First-principles data

DFT (r2SCAN) run on alpha-quartz SiO2, P_Si, charge +1, C2 symmetry, atom: the defect's P, with 4 O as neighbours finished: Einstein frequency along the stiffest axis (all other atoms fixed) = 780 cm^-1, ν̃_E (intermediate-stiffness axis, all other atoms fixed) = 759 cm^-1, Einstein-oscillator wavenumber ν̃_E for one atom vibrating along its axis of smallest force constant in an otherwise rigid lattice = 751 cm^-1
DFT (r2SCAN) run on InGaZnO4 [P2/m], (N_O–N_O) defect complex, Ga and Zn ordered in rows, charge -1, C1 symmetry, atom: the defect's N with the shorter distance to its nearest Ga, with 2 Ga and 2 Zn as neighbours finished: Einstein frequency along the stiffest axis (all other atoms fixed) = 723 cm^-1, ν̃_E (intermediate-stiffness axis, all other atoms fixed) = 645 cm^-1, Einstein-oscillator wavenumber ν̃_E for one atom vibrating along its axis of smallest force constant in an otherwise rigid lattice = 468 cm^-1
DFT (r2SCAN) run on 4H-SiC, (Al_Si–F_i) defect complex, 4H polytype, charge 0, Cs symmetry, atom: the defect's Al, with 1 F, 4 C and 3 Si as neighbours finished: Einstein frequency along the stiffest axis (all other atoms fixed) = 503 cm^-1, ν̃_E (intermediate-stiffness axis, all other atoms fixed) = 495 cm^-1, Einstein-oscillator wavenumber ν̃_E for one atom vibrating along its axis of smallest force constant in an otherwise rigid lattice = 440 cm^-1
DFT (r2SCAN) run on monoclinic HfO2 [P21/c], O_i, charge +2, C1 symmetry, atom: the defect's O, with 2 O and 2 Hf as neighbours finished: Einstein frequency along the stiffest axis (all other atoms fixed) = 626 cm^-1, ν̃_E (intermediate-stiffness axis, all other atoms fixed) = 486 cm^-1, Einstein-oscillator wavenumber ν̃_E for one atom vibrating along its axis of smallest force constant in an otherwise rigid lattice = 349 cm^-1